Calculated properties

At the PBEsol+SOC level, PdZn (Pmmn) shows a N(E) within ~0.2 eV of EF of 0.326 states/eV per atom.
At the HSEsol level, Ba2CoB2O6 (No. 166) (ε_biax = +3.6% in the (0001) plane, all other strains zero) shows a maximum local spin moment of 2.749 μB.